Calculated properties

Zr2IrPtSi2 [Pmn21], neutral Zr-on-Ir antisite, 24-atom cell, from the pure elements
functional: rev-vdW-DF2
remark: doubtful: it includes the strain energy of another functional's geometry
formation energy E_f: 2.19 eV

GaAl3SbAs3 [No. 160]
functional: r²SCAN
harmonic average of the effective mass of holes over crystal directions: 0.203 m_e
VRH shear modulus G: 41.62 GPa
VRH-averaged elastic modulus E: 104.0 GPa
Al3GaSb4–Al3GaAs4 mixing energy (P-43m endmembers as reference): 31.52 meV/atom
Poisson's ratio (Voigt–Reuss–Hill average): 0.249
empirical-model Hv: 6.284 GPa

YFe4Ge2, (100) film, about 7 Å thick, with Si for the outermost Ge
functional: PBEsol
magnetic moment per atom: 0.68 μB per atom

Pt3Ag4 [R3], Au substituting for Ag (site 1 of 2), 1 in 16
functional: PBEsol
D(E) averaged from about 0.4 eV below to about 0.4 eV above EF: 0.670 states/eV per atom